Calculated properties

NbCo4Ni [#216], W incorporated on the Nb sublattice (WNb), 1 out of 4 | hybrid DFT (HSE06) | DOS within ~0.4 eV of EF 0.402 states/eV per atom | spin polarization near EF -34.79 % | total spin moment ms of the cell 26.94 μ_B | maximum local spin moment 2.076 μ_B
Fe3Co3Ni4 [P3m1], Zn substituting for Co (next to 6 Co, 3 Fe and 3 Ni), 16.7% Zn | DFT (PBEsol) | DOS within ~0.4 eV of EF 1.086 states/eV per atom | spin polarization near EF -35.80 % | total spin moment ms of the cell 26.92 μ_B | maximum local spin moment 2.404 μ_B
ScPt2Zn [#119], neutral Sc-on-Pt antisite (ScPt) (site 2 of 2), 36 atoms per supercell | DFT (LDA) | DOS within ~0.4 eV of EF 0.363 states/eV per atom
CaTi4O8 [#166] | DFT (PBEsol) | DOS within ~0.4 eV of EF 0.527 states/eV per atom